1. GeBiSbTe₄ in Cm, monoclinic: DFT (LDA) calculated energy band gap 0.3 eV [experiment: GeBiSbTe4 (trigonal, R-3m): band gap 0.2 eV]